DFT results

According to r²SCAN, Al1 Ti1 [P4/mmm, tetragonal] (L10 phase, relaxed tension in the [110] direction) (remark: past the first instability in r2SCAN) has a minimum phonon frequency over q-points commensurate with a small supercell at a tensile strain of 7.5% (excluding acoustic modes at Γ, imaginary given as negative) of -0.44 THz, a minimum phonon frequency over q-points commensurate with a small supercell at a tensile strain of 10% (excluding acoustic modes at Γ, imaginary given as negative) of -2.30 THz and a minimum phonon frequency over q-points commensurate with a small supercell at a tensile strain of 12.5% (excluding acoustic modes at Γ, imaginary given as negative) of -3.10 THz.
According to PBEsol, Co [P6₃/mmc, hexagonal] (uniaxial tension along [0001] superimposed on a constant hydrostatic pressure of 4 GPa, other stress components relaxed, stress and strain relative to the hydrostatic state) (remark: past the first instability in PBEsol) has a minimum phonon frequency over q-points commensurate with a small supercell at a tensile strain of 12.5% (excluding acoustic modes at Γ, imaginary given as negative) of -1.91 THz and a minimum phonon frequency over q-points commensurate with a small supercell at a tensile strain of 20% (excluding acoustic modes at Γ, imaginary given as negative) of -3.97 THz.
At the r²SCAN level, Ru1 Si1 [Pm3̄m, cubic] (fully relaxed (001)[100] shear deformation) (remark: past the first instability in r2SCAN) shows a minimum phonon frequency over q-points commensurate with a small supercell at a shear strain of 14% (excluding acoustic modes at Γ, imaginary given as negative) of -3.56 THz, a minimum phonon frequency over q-points commensurate with a small supercell at a shear strain of 17.5% (excluding acoustic modes at Γ, imaginary given as negative) of -5.05 THz and a minimum phonon frequency over q-points commensurate with a small supercell at a shear strain of 28% (excluding acoustic modes at Γ, imaginary given as negative) of -7.38 THz.
According to r²SCAN, N4 Si3 [P31c, trigonal] (α-Si₃N₄ prototype, [21̄1̄0] tension, other five stress components relaxed) has a lowest Γ-point optical phonon frequency at 17.5% tension (imaginary given as negative) of 5.04 THz.